Computed values

| Formula | Space group | System | Functional | Result |
|---|---|---|---|---|
| Ni$_{3}$Mo$_{6}$GeN$_{2}$ | C2 | neutral N vacancy | DFT (r2SCAN) | net moment change per monovacancy (ΔM$_{vac}$) 0.00 μ_B |
| TaGdCe$_{2}$Rb$_{8}$S$_{12}$ | C2 | - | r2SCAN+rVV10 | formation enthalpy -1.69 eV atom⁻¹ |
| MgZnS2 | P3m1 | (10-12) surface | DFT (r2SCAN) | surface energy per unit area 0.44 J m⁻² |
| Co$_{2}$LaB$_{2}$C (114) | I4/mmm | - | r2SCAN+rVV10 | WF 3.46 eV |
| Cs12Ag5BiCuTa5Te24 | F222 | (021) surface | r2SCAN+rVV10 | surface energy per unit area 0.23 J m⁻² |
| HfPb$_{2}$O$_{6}$ | Pbcn | - | DFT (r2SCAN) | formation enthalpy -1.88 eV atom⁻¹ |
| GdGa2 | P6/mmm | - | DFT (r2SCAN) | maximum local moment m$_{max}$ 7.17 μ_B; magnetization 0.00 T; Fermi-level spin polarization magnitude 0.00 %; energy of the lowest non-ferromagnetic order relative to the ferromagnetic state -9 meV per magnetic atom |
| FeSn2(CN)6 | P-3 | - | r2SCAN+rVV10 | D$_{calc}$ 3.25 g/cm³; energy above the convex hull of competing phases 249 meV atom⁻¹; E$_{coh}$ per atom 5.58 eV atom⁻¹ |
| magnesium scandium selenide | R3m | - | r2SCAN+rVV10 | formation enthalpy -1.76 eV atom⁻¹ |
| HfCd$_{2}$PbO$_{6}$ | R3 | - | DFT (r2SCAN) | atomic volume 13.6 Å3/atom |
| Rb3BAs2 | C2/c | (111) surface | r2SCAN+rVV10 | surface energy per unit area 0.24 J m⁻² |
| Cr$_{2}$Ge$_{3}$O$_{12}$ | P2$_{1}$/c | - | r2SCAN+rVV10 | formation enthalpy -1.70 eV atom⁻¹ |
| Zn$_{2}$Hf$_{2}$N (0001) | P$\bar{3}$m1 | - | DFT (r2SCAN) | surface energy per unit area 1.38 J m⁻² |
| magnesium nitride chloride | R$\bar{3}$m | - | DFT (r2SCAN) | atomic volume 13.9 Å3/atom |
| Mn$_{2}$KF$_{5}$ | Cmmm | - | r2SCAN+U | D$_{calc}$ 3.49 g/cm³; energy above the convex hull of competing phases 35 meV atom⁻¹ |
| HfBaNaSbO$_{6}$ | P4/nmm | - | hybrid DFT (HSE06) | calculated bandgap 5.38 eV |